First-principles data

compound; symmetry; case; theory; remark; result
amorphous SiO2 of low density; -; reaction Si-O + NH3 → Si-NH2 + H-O of one molecule with one Si-O bond, at one 1.63 Å bond picked as typical, with the attacked Si bonded to 4 O, and the leaving O to 2 Si at an angle of 127° to the bond; r2SCAN on r2SCAN+rVV10 geometries; "barely checked against measurements; the glass is a bond-switching model; other bonds change too; probably about 0.2 eV too low, to judge by coupled cluster on molecules; includes the molecule's move from another atom, where it may react more easily"; reaction barrier measured from the molecule's most stable state beside the bond 2.46 eV
Zn2SnO4; P4122; Ti on Zn's site, on the 4a site with 6 O neighbours at a mean 2.13 Å; DD-RSH-CAM; "a further charge may be stable; this method missed its lab check"; max. stable charge state q 2 e
zinc-blende InAs; F-43m; Sn on As's site, charge +1, 2 unpaired electrons, no free-carrier scattering; r2SCAN + T-matrix and Boltzmann transport; "this method missed its lab check on dopants that give free carriers; the defect's scattering is probably a little low; leaves out scattering by the defect's spin or reorientation; rough, as its electronic state depends on the k-points; the host's gap nearly or wholly closes in this functional; sensitive to a small gap between the defect's levels"; "critical defect concentration for a 10% drop in κL at room temperature 4.8e+18 cm^-3; critical defect concentration for a 50% drop in κL at room temperature 9.7e+19 cm^-3"
hydroxylated (-111) surface of monoclinic ZrO2 with 4.5 bridging OH groups per nm²; -; F atom (bonded to Cl) of intact adsorbed ClF3, adsorbed at an areal density of 0.75/nm²; r2SCAN ΔSCF on r2SCAN+rVV10 geometries; "not checked against measurements; at best metastable, as a reacted form is lower; less sure, as electrons probably drifted into a level that the hole pulls down"; "ΔBE(F 1s) vs. F bonded to Cl at 1.61 Å in ClF3(g) -6.13 eV; final-state (screening) part of the F 1s shift (relative to F bonded to Cl in gaseous ClF3, 1.61 Å from its heavy neighbour) -2.49 eV"